{"formula": "TlBiGeTe₃", "sg": "#164", "xc": "r²SCAN+rVV10", "density [g/cc]": 7.52, "cohesive energy (E_coh) [eV per atom]": 2.92, "DOS(E_F) [per eV per atom]": 0.137}
{"formula": "NiTiTe2", "sg": "P3m1", "xc": "r2SCAN", "density [g/cc]": 6.08, "cohesive energy (E_coh) [eV per atom]": 4.21}
{"formula": "W₆O₁₇", "sg": "#10", "xc": "r2SCAN", "density [g/cc]": 7.12, "signed distance to the hull of all other phases (positive above) [meV/atom]": 8, "cohesive energy (E_coh) [eV per atom]": 6.48, "DOS(E_F) [per eV per atom]": 0.16}
{"formula": "LiMgAl₃P₄", "sg": "#31", "xc": "r2SCAN", "density [g/cc]": 2.23, "signed distance to the hull of all other phases (positive above) [meV/atom]": 64, "cohesive energy (E_coh) [eV per atom]": 3.80}
{"formula": "ScSe3", "sg": "Cmcm", "xc": "rev-vdW-DF2", "density [g/cc]": 5.53, "signed distance to the hull of all other phases (positive above) [meV/atom]": 37, "DOS(E_F) [per eV per atom]": 0.19}
{"formula": "In₂WO₆", "sg": "#136", "xc": "LDA", "density [g/cc]": 7.83, "signed distance to the hull of all other phases (positive above) [meV/atom]": 33}
{"formula": "Fe₃CoRh₄", "sg": "#123", "xc": "r2SCAN", "density [g/cc]": 9.94, "signed distance to the hull of all other phases (positive above) [meV/atom]": 0, "cohesive energy (E_coh) [eV per atom]": 5.24, "DOS(E_F) [per eV per atom]": 0.51}
{"formula": "Hg₁₀GeTcSe₄S₈", "sg": "#1", "xc": "r²SCAN+rVV10", "density [g/cc]": 7.29, "signed distance to the hull of all other phases (positive above) [meV/atom]": 190, "cohesive energy (E_coh) [eV per atom]": 2.35, "DOS(E_F) [per eV per atom]": 0.14}
{"formula": "YCI", "sg": "C2/m", "xc": "r²SCAN+D4", "density [g/cc]": 5.07, "signed distance to the hull of all other phases (positive above) [meV/atom]": -13, "DOS(E_F) [per eV per atom]": 0.34}
{"formula": "TiB2", "sg": "P-3m1", "experimental value": "TiB2 (P6/mmm): cohesive energy 1860 kJ/mol; TiB2 (hexagonal, P6/mmm): density 4.52 g/cm³ (theoretical density)", "xc": "r2SCAN", "density [g/cc]": 4.14, "cohesive energy (E_coh) [eV per atom]": 6.36, "DOS(E_F) [per eV per atom]": 0.269}
{"formula": "chalcopyrite AgFeSe₂", "xc": "r2SCAN", "density [g/cc]": 5.56, "signed distance to the hull of all other phases (positive above) [meV/atom]": 9, "cohesive energy (E_coh) [eV per atom]": 3.47}
{"formula": "Ba₂AuO₃", "sg": "#71", "xc": "r²SCAN+rVV10", "density [g/cc]": 7.93, "signed distance to the hull of all other phases (positive above) [meV/atom]": 56, "cohesive energy (E_coh) [eV per atom]": 4.90, "DOS(E_F) [per eV per atom]": 0.07}
{"formula": "Sr₂GaAl", "sg": "#160", "xc": "r2SCAN", "density [g/cc]": 3.18, "signed distance to the hull of all other phases (positive above) [meV/atom]": 9, "cohesive energy (E_coh) [eV per atom]": 2.88, "DOS(E_F) [per eV per atom]": 0.35}
{"formula": "K₇Hg₄TlTe₄", "sg": "#215", "xc": "r²SCAN+rVV10", "density [g/cc]": 5.47, "cohesive energy (E_coh) [eV per atom]": 2.18}
{"formula": "Ba₂SrGe₂Si₂Se", "sg": "#46", "xc": "r²SCAN+rVV10", "density [g/cc]": 4.56, "signed distance to the hull of all other phases (positive above) [meV/atom]": 17, "cohesive energy (E_coh) [eV per atom]": 4.35}
{"formula": "KGdSnO₄", "sg": "#113", "xc": "r2SCAN", "density [g/cc]": 6.02, "signed distance to the hull of all other phases (positive above) [meV/atom]": 51, "cohesive energy (E_coh) [eV per atom]": 5.27}
{"formula": "orthorhombic Ni₃Sn₂", "xc": "HSE06", "density [g/cc]": 9.20, "signed distance to the hull of all other phases (positive above) [meV/atom]": -20}
{"formula": "Ca₄La₅Ge₁₀", "sg": "#65", "xc": "r2SCAN", "density [g/cc]": 5.39, "signed distance to the hull of all other phases (positive above) [meV/atom]": 42, "cohesive energy (E_coh) [eV per atom]": 4.34, "DOS(E_F) [per eV per atom]": 0.50}
{"formula": "Ba₃ZnO₄", "sg": "#167", "xc": "r2SCAN", "density [g/cc]": 6.03, "signed distance to the hull of all other phases (positive above) [meV/atom]": 27, "cohesive energy (E_coh) [eV per atom]": 4.87}
{"formula": "Mg₃WO₆", "sg": "#148", "xc": "r2SCAN", "density [g/cc]": 5.40, "signed distance to the hull of all other phases (positive above) [meV/atom]": 33, "cohesive energy (E_coh) [eV per atom]": 5.76}
{"formula": "Sm₂Ni₂Si₂Br", "sg": "#115", "xc": "r2SCAN", "density [g/cc]": 6.20, "signed distance to the hull of all other phases (positive above) [meV/atom]": 23, "DOS(E_F) [per eV per atom]": 0.32}
{"formula": "PtGa", "sg": "#123", "xc": "r2SCAN", "density [g/cc]": 14.76, "cohesive energy (E_coh) [eV per atom]": 4.77, "DOS(E_F) [per eV per atom]": 0.266}
{"formula": "CsGe₄Nb₁₆Te₁₆", "sg": "#83", "xc": "PBEsol", "density [g/cc]": 6.27, "signed distance to the hull of all other phases (positive above) [meV/atom]": -22, "DOS(E_F) [per eV per atom]": 0.12}
{"formula": "Cu₃In₅Sn", "sg": "#156", "xc": "r2SCAN", "density [g/cc]": 7.79, "signed distance to the hull of all other phases (positive above) [meV/atom]": 10, "cohesive energy (E_coh) [eV per atom]": 3.05, "DOS(E_F) [per eV per atom]": 0.33}
{"formula": "LaHfTaO6", "sg": "Pna21", "xc": "r2SCAN", "density [g/cc]": 8.19, "signed distance to the hull of all other phases (positive above) [meV/atom]": -2, "cohesive energy (E_coh) [eV per atom]": 7.54}
{"formula": "Be₂InPN₄", "sg": "#121", "xc": "r²SCAN+rVV10", "density [g/cc]": 4.90, "signed distance to the hull of all other phases (positive above) [meV/atom]": 67, "cohesive energy (E_coh) [eV per atom]": 5.04}
{"formula": "TlSiAsO6", "sg": "P312", "xc": "r²SCAN+rVV10", "density [g/cc]": 7.14, "signed distance to the hull of all other phases (positive above) [meV/atom]": 3, "cohesive energy (E_coh) [eV per atom]": 4.81}
{"formula": "gadolinium aluminum garnet (GdAG)", "experimental value": "density 5.95 g/cm³ (garnet)", "xc": "r2SCAN", "density [g/cc]": 5.98, "signed distance to the hull of all other phases (positive above) [meV/atom]": -7, "cohesive energy (E_coh) [eV per atom]": 6.72}
{"formula": "InAlO3", "sg": "R3c", "xc": "r2SCAN", "density [g/cc]": 6.20, "signed distance to the hull of all other phases (positive above) [meV/atom]": 60, "cohesive energy (E_coh) [eV per atom]": 5.42}
{"formula": "cadmium orthosilicate", "sg": "#148", "xc": "r²SCAN+rVV10", "density [g/cc]": 5.49, "signed distance to the hull of all other phases (positive above) [meV/atom]": 76, "cohesive energy (E_coh) [eV per atom]": 4.74}
{"formula": "Zr2Ti3N6", "sg": "P-1", "xc": "r2SCAN", "density [g/cc]": 5.54, "signed distance to the hull of all other phases (positive above) [meV/atom]": 115, "cohesive energy (E_coh) [eV per atom]": 6.66, "DOS(E_F) [per eV per atom]": 0.23}
{"formula": "CsNb6P3S6", "sg": "P-62m", "xc": "r²SCAN+rVV10", "density [g/cc]": 4.61, "signed distance to the hull of all other phases (positive above) [meV/atom]": 13, "cohesive energy (E_coh) [eV per atom]": 5.68, "DOS(E_F) [per eV per atom]": 0.34}